DFT results

At the r2SCAN level, the Zr3Ta8C7(10-16) surface [P-3m1, no. 164] shows a surface energy of 2.3 J/m².
According to PBEsol, the Li13Zn11N12(010) surface [P1, no. 1] has a surface energy of 1.1 J/m².
At the r2SCAN level, the CrCoB(112) surface [Pnma, no. 62] shows a surface energy of 2.8 J/m².
At the r2SCAN level, the Ca4Rh7As6(211) surface [Im-3m, no. 229] shows a surface energy of 1.2 J/m².
According to r2SCAN, the Li3Ta8Co8Ga3Sn5(11-20) surface [R3m, no. 160] (spin-unpolarized) has a surface energy of 2.4 J/m².
According to r2SCAN, the (111) surface of Ni3Zn [Pm-3m] has a surface energy of 1.8 J/m².
At the r2SCAN level, the Na2MgGeO4(101) surface [Pc, no. 7] shows a surface energy of 1.0 J/m².
At the r2SCAN level, the Ca4Cu3Ga(001) surface [Pm, no. 6] shows a surface energy of 0.3 J/m².
According to PBEsol, the PdPt3Hg4(221) surface [P4/mmm, no. 123] has a surface energy of 1.2 J/m².
At the r2SCAN level, the Rh5Ge3(210) surface [Pbam, no. 55] shows a surface energy of 1.7 J/m².
At the r2SCAN level, the Sm5ZrN6(11-20) surface [P63/mmc, no. 194] shows a surface energy of 1.8 J/m².
At the r2SCAN+rVV10 level, the Nb3F7(001) surface [I4/mmm, no. 139] shows a surface energy of 0.2 J/m².
According to PBEsol, the HfAu(001) surface [P4/nmm, no. 129] has a surface energy of 1.6 J/m².
According to r2SCAN, the Ag2AlTe3(110) surface [Cc, no. 9] has a surface energy of 0.2 J/m².
At the r2SCAN+rVV10 level, the GaRuO4(10-1) surface [P21/c, no. 14] shows a surface energy of 1.5 J/m².
According to r2SCAN, the Li12Ge2S5(01-15) surface [R-3m, no. 166] has a surface energy of 0.5 J/m².
At the r2SCAN level, the (001) surface of Nd2Ir2O7 [Imm2] shows a surface energy of 1.4 J/m².
According to r2SCAN+rVV10, the InGa2S4(010) surface [Imm2, no. 44] (remark: perhaps lowered by a distortion) has a surface energy of 0.6 J/m².
According to r2SCAN, the (0001) surface of Ti4PbC3 [R-3m] has a surface energy of 1.3 J/m².
At the r2SCAN level, the (10-11) surface of Tl4V2O7 [P-3m1] shows a surface energy of 0.3 J/m².
According to r2SCAN+rVV10, the Pb2WMoO8(001) surface [I-4, no. 82] has a surface energy of 0.5 J/m².
According to r2SCAN, the Na5In2Ga3O10(10-1) surface [C2/m, no. 12] has a surface energy of 0.7 J/m².
According to r2SCAN, the Ag16PdTa14WO48(01-12) surface [R-3, no. 148] (remark: may be polar) has a surface energy of 1.2 J/m².
At the r2SCAN level, the MgZnSi2O6(01-15) surface [R3, no. 146] shows a surface energy of 1.1 J/m².